Computed values

crystal & space group & theory & remark & excess enthalpy over a mechanical mixture of P4mm Rb2Na2SeTe and P4mm Cs2Na2SeTe [meV per atom] \\
\hline
Na2RbCsSeTe & P4mm, #99 & LDA & doubtful: it includes the strain energy of another functional's geometry & 0.519 \\